Calculated properties

r2SCAN+rVV10 gives the (11-20) facet of Tl2MnSnCl6 (R-3, #148) (film 11.1 angstroms in thickness) (remark: not the ground state; doubtful: the result may have an error that comes from the set-up or the analysis) a largest spin moment on one atom of 4.503 μB.
v2-sregTM gives MgHf12In3 (P4/mmm, #123) a density of states within about 0.4 eV of the Fermi level of 0.869 states/eV per atom.
WC predicts that the (10-10) surface of Ca3PdAl3Ge2 (P-62m) (18.0 Å film) (remark: doubtful: it includes the strain energy of another functional's geometry) has a surface energy of 1.19 J/m2.
PBEsol gives the (001) surface of CrAsTe (P213) (12.5 Å film) an ionization energy of 4.80 eV.
vdW-DF2 predicts that Ni substituting for Mg in wurtzite-stannite MgCu2SiS4 (on 1 of 4 sublattice sites) has a net spin moment of the cell of 2 μB and a largest spin moment on one atom of 1.112 μB.
PBEsol predicts that the (110) surface of Hf4ZrC2N3 (I4mm) (4.6 Å film) has a density of states within about 0.2 eV of the Fermi level of 0.431 states/eV per atom.
HSE06 gives the (11-20) facet of VNbCSn (P-6m2, #187) (film 6.3 angstroms in thickness) a density of states within about 0.2 eV of the Fermi level of 0.502 states/eV per atom.
r2SCAN gives the neutral Na vacancy in NaAlSi (P4/nmm, #129) (24-atom supercell) a mean outward shift of the defect site's first shell of neighbours of -0.047 Å and a largest shift of a host atom of 0.112 Å.
HISS predicts that the (110) facet of NiAsO4 (I4_1md, #109) (film 13.2 angstroms in thickness) (remark: doubtful: it includes the strain energy of another functional's geometry) has a surface energy of 0.66 J/m2.
PBEsol predicts that the (100) surface of Rb2NaLaF6 (I4/m) (9.5 Å film) has a calculated smallest direct gap of 4.631 eV.
MS0 gives Bi substituting for Sb (site 1 of 4) in ordered Ga0.625Al0.375As0.5Sb0.5 (Cm, #8) (on 1 of 8 sublattice sites) a calculated gap between filled and empty levels of 0.142 eV.
BEEF-vdW gives Sr8TeSe3H8 (C2/m) a mean electron effective mass of 0.45 m_e.
r2SCAN+rVV10 gives the neutral Sc vacancy in ScTiIrNi (F-43m, #216) (32-atom cell, μi = μi(pure element)) a formation energy of 2.98 eV.
r2SCAN gives HfNbTi2O8 (Pmm2, #25) a density of states within about 0.4 eV of the Fermi level of 0.434 states/eV per atom.
PBEsol predicts that the (11-20) surface of Mn3Fe2Co2 (R3m) (3.6 Å film) (remark: doubtful) has a surface energy of 3.10 J/m2.
r2SCAN gives Si substituting for C (site 2 of 3) in Ta4TiC5 (R-3m) (1 in 20) a substitution energy of 4.09 eV.